Crystal & Symmetry & System & Functional & Remark & Result \\
\hline
hafnon (HfSiO$_4$) & - & (Al$_{Si}$ + Ti$_{Hf}$) complex, charge 0, spin 1/2, about Cs symmetry, nucleus: O with 1 Si at 1.63 Å and 2 Hf at 2.11 to 2.29 Å, 2.85 Å from the atom with the most spin, mean of 2 alike & PBEsol on HSE06 geometries & - & isotropic ¹⁷O hyperfine coupling a -1.61 MHz; axial ¹⁷O hyperfine coupling b (A∥ = a + 2b) -5.05 MHz; net spin on the atom (in its Voronoi cell) 0.031 electrons \\
bare tetragonal SrTiO3(001), SrO-ended & - & ordered monolayer of the sulfonic acid C4H10O3S (R-SO3H → RSO3* + H*, R = butyl, H* on a surface anion), coverage 2.2 molecules nm⁻², 2 per surface cell & BEEF-vdW on rev-vdW-DF2 geometries & this kind of calculation missed its lab check; such changes were mostly too negative & change in work function on coating (the step in the vacuum level, with no band bending) 1.23 eV \\
(101)-oriented alpha-cristobalite SiO$_2$ with 4.9 Q3 Si-OH surface sites per nm² & - & band of the O-H stretch of hydrogen-bonded OH bonded to Si (one mode per cell) at the reacting site before the step O-HfCl3* + NH3 → O-HfCl2(NH2)* + HCl (earlier: HfCl4 binds at O-H and loses Cl as HCl), computational cell 1.6 nm² in area & r2SCAN+rVV10 & such values missed their lab check in r2SCAN+rVV10; rough for a hydrogen-bonded group & anharmonic wavenumber (Morse estimate) 3417 cm-1 \\
monoclinic HfO2 & P21/c & F on O's site next to Zr on Hf's site, in its lowest form at each charge & r²SCAN & not checked against measurements & relaxation volume (charge -1, Fermi level at the valence band top) 5.9 Å³; relaxation volume (charge -1, Fermi level at the conduction band bottom) 5.0 Å³; slope of the formation energy with tensile biaxial strain in the (001) plane (charge -1, Fermi level at the valence band top) -98 meV/%; slope of the formation energy with tensile strain under uniaxial stress along [100] (charge -1, Fermi level at the valence band top) -91 meV/% \\
amorphous oxide with a metal composition of In:Ga:Zn = 5:1:6 & - & In atom (bonded to 5 O at 2.12 to 2.34 Å), defect-free, melt-quenched sample 6 & r²SCAN & such values missed their lab check, which had only other elements; a learned potential made the glass & quadrupole coupling C_Q of ¹¹⁵In 246 MHz; field-gradient asymmetry η 0.43 \\
bare rhodium (111) substrate & - & band of the antisymmetric C-H stretch of CH3 bonded to Al and Rh (2 modes per cell) at the reacting site before the step Cl* + AlMe2* → AlMe2Cl (earlier: AlMe2Cl monomer dissociates at its bond to Cl), computational cell 1.0 nm² in area & PBEsol & - & mean length of the stretching bonds 1.110 Å \\
gas-phase dissociative ionization e⁻ + Mg(NMe2)2 → Mg(NMe2) + NMe2⁺ (rearranged) + 2 e⁻ & - & - & PBE0-D3(BJ)//ωB97X-D3(BJ) & not checked against measurements & thermochemical threshold energy at 0 K 8.52 eV \\
amorphous indium zinc oxide with an atomic In:Zn ratio of 2:1 & - & In atom (neighbours O at 2.07, 2.07, 2.08, 2.09 and 2.18 Å; nearest metal Zn at 3.22 Å; 2.63 Å from the defect) at interstitial H (charge +1; as a hydroxyl; nearest metals Zn at 2.4 Å, In at 2.6 Å, In at 2.7 Å, In at 2.7 Å and Zn at 3.0 Å) & HSE06 on r2SCAN geometries & such values missed their lab check, which had only other elements; a learned potential made the glass; includes a lasting rearrangement of the glass & quadrupole coupling C_Q of ¹¹⁵In 180 MHz; field-gradient asymmetry η 0.64 \\